Simulation summary

formula  case  theory  remark  oxygen K-edge photoabsorption cross section at peak 1 of 2 [Mb]  O K-edge absorption cross section at the 2nd of 2 peaks [Mb]
amorphous In-Ga-O with In:Ga = 1:1  O atom (neighbours Ga at 1.90 Å (which has 5 O), In at 2.13 Å (5 O), In at 2.14 Å (6 O), In at 2.38 Å (7 O)), quenched, defect-free, sample ID 8, 1 eV broadening applied, energy calibrant: measured ZnO peak  LAK with a full core hole on r²SCAN geometries  not checked against measurements; a learned potential made the glass  1.11  0.83